Relaxed structures from a DFT study of the step C5H5* + H* → CpH (earlier: CpH dissociates at a bond to H) on bare Rh(111)

They can include metastable forms, forms that only their symmetry keeps from distorting, and reference structures, such as a clean host or a free molecule. Many lattices were held, and may come from another functional. Learned potentials proposed many of the starting structures, and made any amorphous part.

A slab (5 C, 6 H and 64 Rh atoms), relaxed in r2SCAN+rVV10 with the first 32 atoms held:
75
Lattice="10.7142 0 0 -5.3571 9.2788 0 0 0 19" pbc="T T F"
Rh 0 1.546 4.75
Rh 2.679 1.546 4.75
Rh 5.357 1.546 4.75
Rh 8.036 1.546 4.75
Rh -1.339 3.866 4.75
Rh 1.339 3.866 4.75
Rh 4.018 3.866 4.75
Rh 6.696 3.866 4.75
Rh -2.679 6.186 4.75
Rh 0 6.186 4.75
Rh 2.679 6.186 4.75
Rh 5.357 6.186 4.75
Rh -4.018 8.506 4.75
Rh -1.339 8.506 4.75
Rh 1.339 8.506 4.75
Rh 4.018 8.506 4.75
Rh 1.339 0.773 6.937
Rh 4.018 0.773 6.937
Rh 6.696 0.773 6.937
Rh 9.375 0.773 6.937
Rh 0 3.093 6.937
Rh 2.679 3.093 6.937
Rh 5.357 3.093 6.937
Rh 8.036 3.093 6.937
Rh -1.339 5.413 6.937
Rh 1.339 5.413 6.937
Rh 4.018 5.413 6.937
Rh 6.696 5.413 6.937
Rh -2.679 7.732 6.937
Rh 0 7.732 6.937
Rh 2.679 7.732 6.937
Rh 5.357 7.732 6.937
Rh 2.675 0.017 9.1
Rh 5.351 0.003 9.1
Rh 10.709 0.003 9.09
Rh -1.339 2.326 9.089
Rh 1.343 2.338 9.111
Rh 4.009 2.335 9.107
Rh 6.685 2.322 9.091
Rh 0.015 4.636 9.108
Rh 2.675 4.64 9.111
Rh 5.337 4.637 9.101
Rh 8.032 4.64 9.096
Rh 1.348 6.948 9.108
Rh 3.999 6.949 9.109
Rh -1.328 6.955 9.095
Rh 6.68 6.956 9.096
Rh 2.671 9.275 9.089
Rh -0.031 1.54 11.247
Rh 8.026 1.551 11.246
Rh -1.374 3.861 11.248
Rh 6.695 3.868 11.248
Rh -2.696 6.189 11.249
Rh -0.048 6.21 11.236
Rh 5.372 6.21 11.238
Rh 1.339 8.529 11.248
Rh 4.008 8.53 11.246
Rh 2.634 1.532 11.267
Rh 5.383 1.559 11.277
Rh 4.026 3.873 11.33
Rh -4.041 8.5 11.253
Rh -1.354 8.48 11.275
Rh 1.304 3.866 11.422
Rh 2.67 6.218 11.427
H 4.014 0.762 12.236
C 2.18 3.573 13.42
C 3.537 4.145 13.366
C 3.366 5.606 13.424
C 1.224 4.64 13.453
C 1.966 5.913 13.455
H 1.986 2.569 13.783
H 4.145 6.271 13.784
H 4.358 3.664 13.895
H 0.218 4.553 13.85
H 1.545 6.831 13.852

A slab (5 C, 6 H and 64 Rh atoms), relaxed in rev-vdW-DF2 with the first 32 atoms held:
75
Lattice="10.7142 0 0 -5.3571 9.2788 0 0 0 19" pbc="T T F"
Rh 0 1.546 4.75
Rh 2.679 1.546 4.75
Rh 5.357 1.546 4.75
Rh 8.036 1.546 4.75
Rh -1.339 3.866 4.75
Rh 1.339 3.866 4.75
Rh 4.018 3.866 4.75
Rh 6.696 3.866 4.75
Rh -2.679 6.186 4.75
Rh 0 6.186 4.75
Rh 2.679 6.186 4.75
Rh 5.357 6.186 4.75
Rh -4.018 8.506 4.75
Rh -1.339 8.506 4.75
Rh 1.339 8.506 4.75
Rh 4.018 8.506 4.75
Rh 1.339 0.773 6.937
Rh 4.018 0.773 6.937
Rh 6.696 0.773 6.937
Rh 9.375 0.773 6.937
Rh 0 3.093 6.937
Rh 2.679 3.093 6.937
Rh 5.357 3.093 6.937
Rh 8.036 3.093 6.937
Rh -1.339 5.413 6.937
Rh 1.339 5.413 6.937
Rh 4.018 5.413 6.937
Rh 6.696 5.413 6.937
Rh -2.679 7.732 6.937
Rh 0 7.732 6.937
Rh 2.679 7.732 6.937
Rh 5.357 7.732 6.937
Rh 2.674 0.015 9.109
Rh 5.35 0.004 9.109
Rh 10.708 0.004 9.102
Rh -1.341 2.326 9.101
Rh 1.341 2.337 9.123
Rh 4.009 2.335 9.118
Rh 6.685 2.324 9.103
Rh 0.013 4.637 9.119
Rh 2.674 4.641 9.126
Rh 5.337 4.638 9.111
Rh 8.03 4.641 9.105
Rh -1.331 6.956 9.105
Rh 1.346 6.95 9.119
Rh 3.999 6.951 9.121
Rh 6.681 6.958 9.104
Rh 2.67 9.277 9.101
Rh -0.029 1.543 11.265
Rh 2.638 1.534 11.282
Rh 5.38 1.558 11.294
Rh 8.026 1.552 11.267
Rh -1.372 3.864 11.264
Rh 4.027 3.873 11.345
Rh 6.695 3.87 11.268
Rh -2.695 6.191 11.268
Rh -0.044 6.209 11.253
Rh 5.372 6.208 11.255
Rh -4.04 8.503 11.272
Rh -1.353 8.482 11.291
Rh 1.338 8.528 11.267
Rh 4.006 8.529 11.264
Rh 1.307 3.866 11.435
Rh 2.672 6.215 11.44
H 4.013 0.763 12.281
C 2.18 3.569 13.444
C 3.541 4.142 13.39
C 3.369 5.608 13.448
C 1.219 4.64 13.474
C 1.964 5.917 13.477
H 1.985 2.559 13.815
H 4.152 6.276 13.817
H 4.368 3.658 13.925
H 0.208 4.552 13.879
H 1.541 6.84 13.882

A slab (5 C, 6 H and 64 Rh atoms), relaxed in PBEsol with the first 32 atoms held:
75
Lattice="10.7142 0 0 -5.3571 9.2788 0 0 0 19" pbc="T T F"
Rh 0 1.546 4.75
Rh 2.679 1.546 4.75
Rh 5.357 1.546 4.75
Rh 8.036 1.546 4.75
Rh -1.339 3.866 4.75
Rh 1.339 3.866 4.75
Rh 4.018 3.866 4.75
Rh 6.696 3.866 4.75
Rh -2.679 6.186 4.75
Rh 0 6.186 4.75
Rh 2.679 6.186 4.75
Rh 5.357 6.186 4.75
Rh -4.018 8.506 4.75
Rh -1.339 8.506 4.75
Rh 1.339 8.506 4.75
Rh 4.018 8.506 4.75
Rh 1.339 0.773 6.937
Rh 4.018 0.773 6.937
Rh 6.696 0.773 6.937
Rh 9.375 0.773 6.937
Rh 0 3.093 6.937
Rh 2.679 3.093 6.937
Rh 5.357 3.093 6.937
Rh 8.036 3.093 6.937
Rh -1.339 5.413 6.937
Rh 1.339 5.413 6.937
Rh 4.018 5.413 6.937
Rh 6.696 5.413 6.937
Rh -2.679 7.732 6.937
Rh 0 7.732 6.937
Rh 2.679 7.732 6.937
Rh 5.357 7.732 6.937
Rh 2.675 0.018 9.081
Rh 5.353 0.002 9.079
Rh 10.71 0.003 9.071
Rh -1.339 2.325 9.07
Rh 1.342 2.338 9.092
Rh 4.009 2.335 9.091
Rh 6.686 2.322 9.069
Rh 0.013 4.637 9.09
Rh 2.675 4.641 9.094
Rh 5.338 4.638 9.083
Rh 8.032 4.639 9.074
Rh 1.346 6.95 9.09
Rh 4 6.95 9.091
Rh -1.33 6.955 9.073
Rh 6.681 6.957 9.075
Rh 2.671 9.276 9.069
Rh -0.027 1.539 11.205
Rh 2.639 1.531 11.232
Rh 8.028 1.55 11.203
Rh 5.384 1.554 11.233
Rh -1.371 3.86 11.207
Rh 6.7 3.866 11.205
Rh -2.692 6.189 11.205
Rh -0.043 6.208 11.202
Rh 5.375 6.208 11.202
Rh -4.037 8.5 11.209
Rh -1.351 8.481 11.231
Rh 1.341 8.529 11.208
Rh 4.01 8.529 11.204
Rh 4.031 3.871 11.279
Rh 1.309 3.862 11.363
Rh 2.674 6.215 11.366
H 4.017 0.76 12.194
C 2.18 3.571 13.341
C 3.537 4.147 13.297
C 3.366 5.61 13.344
C 1.217 4.642 13.369
C 1.959 5.919 13.37
H 1.986 2.563 13.723
H 4.147 6.279 13.722
H 4.362 3.666 13.841
H 0.208 4.554 13.784
H 1.536 6.839 13.785
